Crystal & Symmetry & System & Method & Result \\
\hline
triclinic potassium dimolybdate (K$_2$Mo$_2$O$_7$) & P-1 & - & r2SCAN with the gap of HSE06, with independent particles & largest principal value of the long-wavelength refractive index n$_∞$ 1.96; single-oscillator energy E$_0$ 8.1 eV \\
orthorhombic AlCdSbTe & Pmn2$_1$ & - & r2SCAN+rVV10 & magnetic moment per atom 0.00 μB per atom \\
tetragonal CuHf & P4/nmm & (102) slab & r2SCAN+rVV10 & E$_{vac}$ − E$_F$ 4.20 eV \\
hexagonal CoGa$_3$Nb$_2$ & P6$_3$/mmc & - & DFT-r2SCAN & volume per atom 14.6 Å3/atom \\
juangodoyite C$_2$CuNa$_2$O$_6$ & - & - & r2SCAN+U & MFP above which phonons contribute half of κ$_L$ at room temperature from the Boltzmann transport equation with r²SCAN+U 13.2 nm; 4-phonon to total scattering rate ratio τ$_{4ph}$⁻¹/τ$_{tot}$⁻¹ for heat-carrying modes (phonon BTE, r2SCAN+U, 300 K) 22.0 %; fraction of bulk lattice thermal conductivity retained at a grain size of 50 nm (300 K, r2SCAN+U) 78.5 % \\
TbTiSi & P4/nmm & - & DFT-r2SCAN & ΔH$_f$ -0.73 eV per atom \\
orthorhombic AlGe$_3$Ni$_2$ & C222$_1$ & - & DFT-r2SCAN & volume per atom 14.3 Å3/atom \\
cubic Gd$_3$O$_6$Y & Ia-3 & - & HSE06, on the structure from r2SCAN & high-frequency dielectric constant 3.68 \\
YSb3Te6 & R3m & - & r2SCAN+rVV10 & ΔH$_f$ -0.50 eV per atom \\
rhombohedral tetratin triphosphide (Sn$_4$P$_3$) & R-3m & - & r2SCAN+rVV10 & modulus of rigidity 43 GPa; Young's modulus E 105 GPa \\
orthorhombic N$_5$Sc$_4$Ta & Immm & - & DFT-r2SCAN & r2SCAN plasma frequency 4.59 eV; 300 K resistivity of 8-nm-wide square nanowires calculated with the r²SCAN functional 37.3 micro-ohm cm; Ziman resistivity ρ$_e$-ph at T = 77 K (r²SCAN) 7.51 micro-ohm cm; Drude relaxation time at room temperature (r2SCAN) 5.0 fs; temperature coefficient of resistivity (TCR) due to electron-phonon scattering at room temperature, calculated with r2SCAN 0.391 % per K; r2SCAN electrical resistivity anisotropy ratio (max/min) 3.70 \\
rhombohedral Nb$_3$O$_6$Ti & R-3 & (10-11) slab & r2SCAN+U+rVV10 & γ$_{surf}$ 1.09 J/m2 \\
monoclinic Cd$_3$SSe$_2$ & Cc & - & strained cells' levels (r2SCAN, without spin-orbit coupling) & CBM deformation potential E$_{def}$ 4.0 eV \\
monoclinic Al$_2$Cu$_2$SSe$_3$ & C2 & (101) slab & DFT-r2SCAN & γ$_{surf}$ 0.55 J/m2 \\
tetragonal NbO$_6$RuSr$_2$ & I4/m & - & DFT-r2SCAN & volume per atom 12.6 Å3/atom \\
cubic rubidium hexafluorogermanate & - & - & DFT-HSE06 & ΔH$_f$ -2.88 eV per atom \\
Li2ThN2 & P-3m1 & - & ensemble Monte Carlo (on r2SCAN's valleys corrected by HSE06) & peak electron drift velocity 0.797 10⁷ cm/s; electric field to reach 90% of the maximum electron drift velocity 490 kV/cm; electron mobility parallel to the electric field (Monte Carlo) 46 cm² V⁻¹ s⁻¹; mean electron energy ⟨E⟩ (F = 100 kV/cm) 0.048 eV; mean electron velocity over the first 50 nm of travel (E = 100 kV/cm) 0.34 10⁷ cm/s; electron v$_d$ (100 kV/cm) 0.35 10⁷ cm/s \\
tetragonal Ca$_2$CoO$_7$Si$_2$ & P-42$_1$m & - & r2SCAN+U & bulk modulus B 97 GPa \\
orthorhombic AuGeTe & Pmn2$_1$ & - & DFT-r2SCAN & polarised reflectance contrast ΔR at 633 nm 1 points \\
cubic Cr$_2$MgSe$_4$ & Fd-3m & - & DFT-r2SCAN & density 4.80 g/cc; signed distance to the hull of all other phases (positive above) -17 meV atom⁻¹; cohesive energy (E$_{coh}$) 3.72 eV per atom \\
orthorhombic HgSe$_4$Zn$_3$ & Pmn2$_1$ & - & r2SCAN+rVV10 & calculated energy band gap 1.12 eV \\
rhombohedral As$_4$Ga$_4$SZn & R3m & - & DFT-HSE06 & min[E$_{CB2}$(k) − E$_{CB1}$(k)] for k near the CBM (HSE06, up to 5 eV) 0.24 eV \\
Pb2GeTeSe2 & P3m1 & - & Meep, on r2SCAN+rVV10 with the gap of HSE06 & wire grid polarizer contrast ratio at 193 nm 9.2 dB; transmission of the wire grid at 193 nm 22 % \\
tetragonal Al$_4$HfNi$_2$Zn & I4/mmm & (116) slab, no spin & DFT-r2SCAN & γ$_{surf}$ 1.86 J/m2 \\